DFT results

With DFT-r2SCAN, we obtain for the zinc cadmium sulfide ZnCd3S4 (space group #8) a lattice constant a of 15.06 Å, a lattice constant b of 4.059 Å and a lattice constant c of 7.066 Å.
With PBE+D3(BJ), we obtain for Sb4SSeTe4 (space group C2/m) a lattice constant a of 19.56 Å, a lattice constant b of 4.163 Å, a lattice constant c of 7.214 Å, a density of 6.312 g/cm³, a mean distance to the nearest neighbour of 2.948 Å and a β of the conventional cell of 97.01 °.